| Formula | Symmetry | Functional | Remark | Result |
|---|---|---|---|---|
| Nb₂Fe | P3̄m1, trigonal | HSE06 hybrid DFT | - | Voigt–Reuss–Hill shear modulus 100.2 GPa; VRH Young's modulus 259.1 GPa; single-crystal elastic constant C11 335.5 GPa; single-crystal elastic constant C12 130.3 GPa; single-crystal elastic constant C13 159.6 GPa; single-crystal elastic constant C33 306.3 GPa |
| WIr₂In | P4/mmm, tetragonal | PET-MAD-S 1.6 (machine-learned potential) | - | Voigt–Reuss–Hill shear modulus 99.25 GPa; VRH Young's modulus 258.1 GPa; single-crystal elastic constant C11 401.0 GPa; single-crystal elastic constant C12 127.7 GPa; single-crystal elastic constant C13 127.1 GPa; single-crystal elastic constant C33 373.6 GPa |
| NiAgCu₂ | P2/m, monoclinic | EAM (force field) | - | Voigt–Reuss–Hill shear modulus 22.72 GPa; VRH Young's modulus 63.93 GPa; Voigt-Reuss-Hill Poisson ratio ν_VRH 0.407; longitudinal wave velocity of the polycrystalline aggregate 3.978 km/s; transverse wave speed cT in a polycrystalline solid 1.577 km/s; Debye temperature derived from elastic moduli 224.3 K |
| ZnCdBr4 | P2221 | PET-MAD-S 1.6 (machine-learned potential) | - | Voigt–Reuss–Hill shear modulus 4.31 GPa; VRH Young's modulus 11.12 GPa; Voigt-Reuss-Hill Poisson ratio ν_VRH 0.291; longitudinal wave velocity of the polycrystalline aggregate 1.866 km/s; transverse wave speed cT in a polycrystalline solid 1.014 km/s; Debye temperature derived from elastic moduli 105.2 K |
| BaSrCaFeO₅ | Imm2, orthorhombic | DFT (PBEsol) | doubtful | Voigt–Reuss–Hill shear modulus 62.38 GPa; VRH Young's modulus 159.3 GPa; highest Γ-point phonon frequency of the simulation cell 574.8 1/cm; mixing energy relative to BaSr₂FeO₅ and BaCa₂FeO₅ in the Immm structure 8.722 meV atom⁻¹; Voigt-Reuss-Hill Poisson ratio ν_VRH 0.277; longitudinal wave velocity of the polycrystalline aggregate 6.077 km/s |
| VRu₃O₈ | Immm, orthorhombic | PET-OMat-S (machine-learned potential) | - | Voigt–Reuss–Hill shear modulus 91.57 GPa; VRH Young's modulus 242.8 GPa; Voigt-Reuss-Hill Poisson ratio ν_VRH 0.326; longitudinal wave velocity of the polycrystalline aggregate 7.524 km/s; transverse wave speed cT in a polycrystalline solid 3.823 km/s; Debye temperature derived from elastic moduli 579.8 K |
| CdHgZn₂Te₃Se | Cm, monoclinic | Stillinger-Weber (force field) | - | Voigt–Reuss–Hill shear modulus 20.82 GPa; VRH Young's modulus 55.17 GPa; highest Γ-point phonon frequency of the simulation cell 289.8 1/cm; mixing energy relative to CdHgZn₂Se₄ and CdHgZn₂Te₄ in the P4̄2m structure 8.391 meV atom⁻¹; Voigt-Reuss-Hill Poisson ratio ν_VRH 0.325; longitudinal wave velocity of the polycrystalline aggregate 3.547 km/s |
| MgPbAsP | I2₁2₁2₁, orthorhombic | PET-OMat-S (machine-learned potential) | - | Voigt–Reuss–Hill shear modulus 18.02 GPa; VRH Young's modulus 47.34 GPa; Voigt-Reuss-Hill Poisson ratio ν_VRH 0.313; longitudinal wave velocity of the polycrystalline aggregate 3.680 km/s; transverse wave speed cT in a polycrystalline solid 1.919 km/s; Debye temperature derived from elastic moduli 209.0 K |